CdSnAsP in I212121 was studied in HSE06 (remark: doubtful: it includes the strain energy of another functional's geometry), where its ΔE_mix vs. P-4m2 CdSnAs2 and P-4m2 CdSnP2 equals 2.273 meV/atom.
Within HSE06, Cd2Sn2As3P in Fmm2, orthorhombic (remark: doubtful: it includes the strain energy of another functional's geometry) is found to have a ΔE_mix vs. P-4m2 CdSnAs2 and P-4m2 CdSnP2 of 2.504 meV/atom.